Calculated properties

Calculations on SnCN₂H₅IBr₂ in Pm with PET-MAD-S 1.6 (machine-learned potential) yield a maximum zone-centre phonon frequency ω_max of the modelled cell of 3599 1/cm. With PBEsol, we obtain for ordered SnSe₀.₇₅S₀.₂₅ in Pm-3m a maximum zone-centre phonon frequency ω_max of the modelled cell of 96.19 1/cm. Calculations on Fe₂Ga₄Ge₄MoW in I-42m with MACE-MPA-0 (machine-learned potential) yield a maximum zone-centre phonon frequency ω_max of the modelled cell of 237.2 1/cm. Calculations on Na4Br3Cl in Pm-3m with PBEsol (remark: doubtful) yield a maximum zone-centre phonon frequency ω_max of the modelled cell of 164.8 1/cm. Calculations on aluminium antimonide (AlSb) with LDA yield a maximum zone-centre phonon frequency ω_max of the modelled cell of 344.8 1/cm. Calculations on Ge₄OSSeTe in Pm with rVV10 yield a maximum zone-centre phonon frequency ω_max of the modelled cell of 469.3 1/cm. Calculations on HfO₁₂Sr₄Ti₂Zr in Pmm2 with MACE-MPA-0 (machine-learned potential) yield a maximum zone-centre phonon frequency ω_max of the modelled cell of 848.7 1/cm. With vdW-DF-C09, we obtain for ordered Al₀.₇₅In₀.₂₅As in P-43m a maximum zone-centre phonon frequency ω_max of the modelled cell of 364.4 1/cm. With SevenNet-0 (machine-learned potential), we obtain for GaInN₄ScY in Pmm2 a maximum zone-centre phonon frequency ω_max of the modelled cell of 522.8 1/cm. Calculations on ordered Cd₀.₇₅Hg₀.₂₅Te in P-43m with PBE yield a maximum zone-centre phonon frequency ω_max of the modelled cell of 135.8 1/cm and a formation energy referenced to the F-43m phases of HgTe and CdTe of 3.420 meV/atom. With PET-MAD-S 1.6 (machine-learned potential), we obtain for ordered SnSe₀.₂₅S₀.₇₅ in Pm-3m a maximum zone-centre phonon frequency ω_max of the modelled cell of 99.38 1/cm. Calculations on rock-salt aluminium nitride with PBEsol yield a maximum zone-centre phonon frequency ω_max of the modelled cell of 709.6 1/cm. With LDA, we obtain for PbGe3Se4 in I4/mmm a maximum zone-centre phonon frequency ω_max of the modelled cell of 158.6 1/cm. Calculations on SiGe7 in P-43m with PBE yield a maximum zone-centre phonon frequency ω_max of the modelled cell of 364.6 1/cm and a ΔH_mix from the Fd-3m end members Si and Ge of 10.80 meV/atom. Calculations on BrCl₂ISr₂ in P-6m2 with PET-OMAD-S (machine-learned potential) yield a maximum zone-centre phonon frequency ω_max of the modelled cell of 183.7 1/cm. Calculations on ordered In₀.₇₅Al₀.₂₅N in Pm with GFN1-xTB (tight binding) yield a maximum zone-centre phonon frequency ω_max of the modelled cell of 472.8 1/cm.